Simulation summary

At the DFT (PBE) level, the ferroelectric LiNbO3(11-20) surface (space group R3c, No. 161) (slab thickness = 5.1 Å) shows an ionization potential (IP) of 6.31 eV.
At the PBE+D3(BJ) level, a 2D slab of Ga2SeS (space group R3m, No. 160) (layer number N = 1) (remark: doubtful) shows an ionization potential (IP) of 5.94 eV.
According to r2SCAN+D4, a sheet of Sb2S3 (space group P-3m1) (2 layers) has an ionization potential (IP) of 5.73 eV.
In the lab, SnO (P4/nmm) shows an ionisation energy of 4.65 eV (film, p-type, measured in air, photoelectron spectroscopy in air). At the revPBE+D3(BJ) level, a 2D slab of α-SnO (space group P4/nmm, No. 129) (2-layer) shows an ionization potential (IP) of 4.39 eV.
According to DFT (PBE), the KAg3Se2(100) surface (space group C2/m, No. 12) (slab thickness = 7.5 Å) has an ionization potential (IP) of 4.03 eV.
According to PBE+D3(BJ), a 2D slab of Hf2ZrS6 (space group C2/m, No. 12) (2-layer) has an ionization potential (IP) of 6.35 eV.
According to PBE+D3, a 2D slab of InSb3Te6 (space group Cm, No. 8) (layer number N = 1) (remark: doubtful) has an ionization potential (IP) of 4.69 eV.
At the DFT (PBEsol) level, the Lu2YN3(010) surface (space group Immm, No. 71) (slab thickness = 9.6 Å) shows an ionization potential (IP) of 3.33 eV.
Measurements on PbTe (Fm-3m) find an ionisation energy of 5 eV (sum of gap and electron affinity). According to revPBE, a (110)-oriented surface of altaite (PbTe) (slab thickness = 9.1 Å) has an ionization potential (IP) of 4.67 eV.
At the HSE06@PBE level, the tetragonal BaO2(001) surface (space group I4/mmm, No. 139) (slab thickness = 16.9 Å) shows an ionization potential (IP) of 5.72 eV.
According to DFT (r2SCAN), the LiAsSe2(110) surface (space group C2/m, No. 12) (slab thickness = 5.4 Å) has an ionization potential (IP) of 5.54 eV.
According to DFT (PBEsol), a neutral In-on-Lu antisite in a sheet of LuInAsCl (36-atom cell) (remark: doubtful) has an ionization potential (IP) of 5.00 eV.
At the DFT (LDA) level, a 2D slab of HfSnS4 (space group C2/m, No. 12) (layer number N = 1) shows an ionization potential (IP) of 6.70 eV.
According to DFT (LDA), a 2D slab of SnPtS2Se2 (space group P2/m, No. 10) (2-layer) has an ionization potential (IP) of 5.83 eV.
At the DFT (r2SCAN) level, the CaCuP(11-20) surface (space group P63/mmc, No. 194) (slab thickness = 8.0 Å) shows an ionization potential (IP) of 3.68 eV.
At the SCAN level, the (100) surface of GaAlAs2 (space group Pmn21) (6.0 Å film) shows an ionization potential (IP) of 5.44 eV.